{"compound": "Ti12Cr12C5 (111)", "space_group": "F-43m", "method": "r²SCAN", "γ_surf [J/m²]": 1.94}
{"compound": "Rb6Ba2CaI12 (10-11)", "space_group": "R-3", "method": "r²SCAN", "γ_surf [J/m²]": 0.14}
{"compound": "Mn2TeCl2 (121)", "space_group": "Ibam", "method": "r2SCAN+rVV10", "remark": "perhaps lowered by a distortion", "γ_surf [J/m²]": 0.33}
{"compound": "ZrRh2Pt (101)", "space_group": "P4/mmm", "method": "r²SCAN", "γ_surf [J/m²]": 2.47}
{"compound": "Mo2NiB2", "space_group": "P4/mbm", "system": "(210) surface, no spin", "method": "r²SCAN", "γ_surf [J/m²]": 3.30}
{"compound": "MnFe5 (11-21)", "space_group": "P63mc", "method": "r²SCAN", "γ_surf [J/m²]": 2.01}
{"compound": "BiGaCl6 (130)", "space_group": "Cm", "method": "r2SCAN+rVV10", "γ_surf [J/m²]": 0.16}
{"compound": "SiO2", "space_group": "P3121", "system": "(10-11) surface", "method": "r2SCAN+rVV10", "γ_surf [J/m²]": 1.37, "experiment": "surface energy 0.41 J/m² (quartz, (10-11) face, 77 K)"}
{"compound": "ZrWN2 (102)", "space_group": "Pnma", "method": "r²SCAN", "γ_surf [J/m²]": 2.17}
{"compound": "BaNi2Ge", "space_group": "Pmmn", "system": "(001) surface, no spin", "method": "r²SCAN", "γ_surf [J/m²]": 0.54}
{"compound": "NaTlBr4 (111)", "space_group": "P212121", "method": "r2SCAN+rVV10", "remark": "perhaps lowered by a distortion", "γ_surf [J/m²]": 0.19}
{"compound": "Mn3Rh4Ge (21-31)", "space_group": "R-3m", "method": "r²SCAN", "γ_surf [J/m²]": 1.86}
{"compound": "MgScHfTiO6 (01-12)", "space_group": "R3", "method": "r²SCAN", "remark": "may be polar", "γ_surf [J/m²]": 1.44}
{"compound": "Li2InGaSe4 (100)", "space_group": "I-4", "method": "r2SCAN+rVV10", "γ_surf [J/m²]": 0.70}
{"compound": "TaRhCu (110)", "space_group": "Cmcm", "method": "r²SCAN", "γ_surf [J/m²]": 2.47}
{"compound": "Mg8CuAs6 (11-22)", "space_group": "P31m", "method": "r²SCAN", "γ_surf [J/m²]": 0.65}
{"compound": "hexagonal Li3P (0001)", "space_group": "P63/mmc", "method": "r²SCAN", "γ_surf [J/m²]": 0.52}
{"compound": "Ba2ZnSb2 (110)", "space_group": "Ibam", "method": "r²SCAN", "γ_surf [J/m²]": 0.45}
{"compound": "Sr9La6Al6Re2Tc2O35 (001)", "space_group": "C2/m", "method": "r²SCAN", "γ_surf [J/m²]": 1.27}
{"compound": "luzonite Ga3AlAs4", "space_group": "P-43m", "system": "(310) surface", "method": "r²SCAN", "γ_surf [J/m²]": 0.94}
{"compound": "CsCl-type SrO (310)", "method": "r²SCAN", "remark": "perhaps lowered by a distortion", "γ_surf [J/m²]": 0.69}
{"compound": "delafossite AgAlO2 (01-12)", "space_group": "R-3m", "method": "r²SCAN", "γ_surf [J/m²]": 0.99}
{"compound": "W3As4Se12 (10-13)", "space_group": "P31m", "method": "r2SCAN+rVV10", "remark": "may be polar", "γ_surf [J/m²]": 0.58}
{"compound": "BaMgS2", "space_group": "Pnma", "system": "(203) surface", "method": "r²SCAN", "γ_surf [J/m²]": 0.59}